Hg₃Zn₃Se₂Te₄ (Pmm2) by Stillinger-Weber (force field) -> volume 29 Å³/atom
GeNO2 (Pm), Ga substituting for Ge (site 2 of 2), 1 in 8 by r²SCAN+D3(BJ) -> computed largest spacing between adjacent energy levels near the Fermi level 3.523 eV, computed HOMO-LUMO gap 0.586 eV